DFT results

When O_N (next to 2 Nb and 4 Zr) in zirconium niobium nitride (ZrNbN2) in Pmma (with 12.5% oxygen) is calculated with DFT (PBE), the density of states within about 0.4 eV of the Fermi level is 0.362 states/eV per atom.
We ran PBE+D3(BJ) on the (11-20) surface of ordered Cs0.5K0.5Br in P-3m1 (film thickness 4.7 Å) and found that its electron affinity is 1.78 eV.
We ran rev-vdW-DF2 on YAuPb intermetallic in F-43m and found that its density of states within about 0.2 eV of the Fermi level is 0.084 states/eV per atom.
We ran PBE+D3(BJ) on an ultrathin sheet of ordered In0.75Ga0.25Te in Pm (2-layer-thick film) and found that its electron effective mass is 0.14 m_e.
We ran r²SCAN+rVV10 on a sheet of As in Cmce (1 layer) and found that its ionization potential is 4.89 eV.
When Bi_Sn in Cu3Sn intermetallic in P6_3/mmc (1 out of 6) is calculated with PW91 (remark: doubtful: it includes the strain energy of another functional's geometry), the substitution energy is 0.73 eV.
We ran PET-OMAD-S (machine-learned potential) on the (110) surface of InN in F-43m (8.8 Å film) and found that its surface energy is 1.45 J/m2.
When Fe substituting for Pt in Cs2PtH6 in Fm-3m (1 in 4) is calculated with DFT (PBEsol), the net spin moment of the cell is 2 μB and the largest spin moment on one atom is 2.045 μB.
When ordered KAl0.5In0.5Te2 in I-42m is calculated with PBE+D3(BJ), the computed band gap is 1.19 eV.
When the (110) surface of B1 CeS (film thickness 16.1 Å) is calculated with DFT (PBE), the work function is 2.44 eV. When CeS (phase not stated) is measured, the work function is 3.95 eV (1700 K, thermionic emission).
We ran DFT (PBEsol) on the (010) surface of cobalt boride (Co3B) in Pnma (film thickness 9.8 Å) and found that its surface energy is 3.33 J/m2.
When the (010) surface of orthorhombic AsCr (film thickness 3.6 Å) is calculated with DFT (PBE), the density of states within about 0.4 eV of the Fermi level is 0.615 states/eV per atom, the spin polarisation near the Fermi level is 31.72 % and the largest spin moment on one atom is 2.607 μB.
We ran SevenNet-l3i5 (machine-learned potential) on the (11-20) surface of In3P2As in P3m1 (8.4 Å film) and found that its surface energy is 0.51 J/m2.
When Ir substituting for Os in ThOs2B2 in Fddd (12.5% Ir) is calculated with r2SCAN meta-GGA, the lattice constant a is 6.541 Å, the lattice constant b is 9.101 Å, the lattice constant c is 10.19 Å, the mean distance from the doped site to its 4 nearest neighbours is 2.152 Å and the change in volume per atom is 0.015 %.
When the (100) surface of lanthanum scandium germanide (LaScGe) in I4/mmm (film thickness 6.5 Å) is calculated with DFT (PBEsol), the density of states within about 0.2 eV of the Fermi level is 1.575 states/eV per atom.
We ran r2SCAN meta-GGA on the (010) surface of NiAl3 intermetallic in C2/m (film thickness 6.9 Å) and found that its density of states within about 0.2 eV of the Fermi level is 0.455 states/eV per atom.
We ran PET-OMAD-S (machine-learned potential) on V_Si[0] (next to 4 Si and 8 Ti) in niobium titanium silicide (NbTi3Si4) in Pmmm (relative to the pure elements, supercell of 32 atoms) and found that its formation energy is 2.10 eV.
When an ultrathin sheet of rhenium tungsten sulfide (ReWS4) in Pm (2-layer-thick film) is calculated with DFT (PBE), the density of states within about 0.2 eV of the Fermi level is 0.455 states/eV per atom.
We ran PBE+D3(BJ) on Hf2Se3Te3Zr in P3m1 and found that its lattice constant a is 3.800 Å and its lattice constant c is 19.12 Å.
When a (001) slab of silver chloride (AgCl) (~11 Å thick) is calculated with HSE06@PBE, the electron affinity is 4.14 eV.
When Zn2SSe in R3m is calculated with r2SCAN meta-GGA, the lattice constant a is 3.908 Å and the lattice constant c is 19.16 Å.
When the (11-20) surface of CGa2S in R3m (film thickness 3.5 Å) is calculated with DFT (PBE), the ionization potential is 5.44 eV.
We ran DFT (PBEsol) on Te_As in AsHg2I in R3m (1 out of 7) and found that its density of states within about 0.4 eV of the Fermi level is 0.153 states/eV per atom.
We ran DFT-LDA on the (11-20) surface of CN2Ti2V in P3m1 (film thickness 4.4 Å) and found that its computed band gap is 0.00 eV.
When ordered Ge0.25Si0.75O2 in C2 is calculated with r2SCAN meta-GGA, the hole mass (harmonic mean over directions) is 2.404 m_e.
We ran r²SCAN+rVV10 on an ultrathin sheet of C in R-3m (3-layer-thick film) and found that its cleavage energy is 0.37 J/m2.
We ran r2SCAN meta-GGA on the (110) surface of zinc-blende InP in F-43m (film thickness 8.4 Å) and found that its ionization potential is 5.46 eV. In experiments on it, the ionisation energy is 5.69 eV (zincblende, (110) face, 300 K, photoemission).
When V_Te[0] (site 2 of 2) in a sheet of molybdenum telluride (MoTe2) (supercell of 36 atoms) is calculated with DFT (PBE), the work function is 4.55 eV.
When the (010) surface of ordered Sr0.5Ca0.5H2 in Pmc2_1 (film thickness 6.9 Å) is calculated with HSE06+D3(BJ), the computed band gap is 3.63 eV.
We ran DFT (PBEsol) on a (10-10) slab of BP (~8 Å thick) and found that its electron affinity is 4.51 eV.
When calcium mercury antimonide (CaHgSb) in P-62m is calculated with PBE+D3, the density of states within about 0.2 eV of the Fermi level is 0.353 states/eV per atom.
When the (10-10) surface of niobium tantalum oxide (NbTa2O6) in P-3m1 (film thickness 12.6 Å) is calculated with DFT (PBE), the mean distance to the nearest neighbour is 1.981 Å, the distance between the film's outermost nuclei is 12.35 Å and the shortest distance between two atoms is 1.814 Å.